Computed values

- TaW3Se8 [Imm2], +1% uniaxial strain along [100]: GFN1-xTB (tight binding) density of states within about 0.4 eV of the Fermi level 0.348 states/eV per atom, energy relative to the unstrained cell 0.955 meV/atom, uniaxial stress, positive in tension 1.609 GPa
- SnPt₂SSe₅ [P3m1, no. 156], (0001) plane strained biaxially by -3.6%: rev-vdW-DF2 energy relative to the unstrained cell 26.66 meV/atom, mean in-plane stress, positive in tension -5.431 GPa
- Ta2WMoSe8 [P-6m2], +1.6% uniaxial strain along [11-20]: r2SCAN+D3(BJ) density of states within about 0.4 eV of the Fermi level 0.351 states/eV per atom, energy relative to the unstrained cell 2.608 meV/atom, uniaxial stress, positive in tension 2.472 GPa
- La₄AsPTe₂ [Pmm2, no. 25], (001) plane strained biaxially by -3%: optB86b-vdW density of states within about 0.2 eV of the Fermi level 0.351 states/eV per atom
- Y₃Pd₂Cd [P4/mmm, no. 123]: RPA@r2SCAN energy of formation -0.73 eV per atom
- Ni₂Co₃ [I4/mmm, no. 139], at the lattice parameters of Rh₂Co₃: MVS net moment 1.45 μB per atom [measured: unstrained Co0.6Ni0.4 (alloy, Fm-3m): saturation moment per atom 1.33 μB]
- HoCoC [P4₂/mmc, no. 131]: r²SCAN volume 15.0 Å³ per atom
- MoO2 [C2/m]: HSE06 net moment 0.67 μB per atom
- ordered Ta₀.₅Nb₀.₅Pd₃ [P-6m2, no. 187], (11-20) plane strained biaxially by -1%: r²SCAN strain normal to the (11-20) plane 0.843 %
- MnWCo₃ [Cc, no. 9]: PET-OMat-S (machine-learned potential) energy of formation 0.09 eV per atom
- α-silver gallium oxide [R-3m, no. 166], uniaxial strain ε = -0.8% along [0001]: PBEsol energy relative to the unstrained cell 1.061 meV/atom, uniaxial stress, positive in tension -3.228 GPa
- CuMn₂NbO₆ [R3, no. 146]: r2SCAN+rVV10 energy of formation -2.11 eV per atom
- As [Pm-3m]: PET-OMAD-S (machine-learned potential) longitudinal speed of sound in a polycrystal 4.716 km/s, transverse speed of sound in a polycrystal 2.645 km/s, elastic Debye temperature 325.3 K [measured: As (rhombohedral, R-3m): Debye temperature 285 K (mean value)]
- CoPd2PtGe8 [C2]: MS-B86bl density of states within about 0.4 eV of the Fermi level 0.330 states/eV per atom
- moschelite (mercury(I) iodide) [I4/mmm, no. 139], under 0.5 GPa pressure: HSE06+D3(BJ) calculated smallest direct gap 2.551 eV
- Rb₂CdPb [Cmcm, no. 63], at the lattice parameters of Cs₂CdPb: PBEsol bulk modulus 8 GPa